Simulation summary

- In2Ga2Sb3As (P3m1), -3% biaxial strain in the (0001) plane: PET-MAD-S 1.6 (machine-learned potential) (remark: without LO-TO splitting) highest zone-center phonon frequency 228 cm-1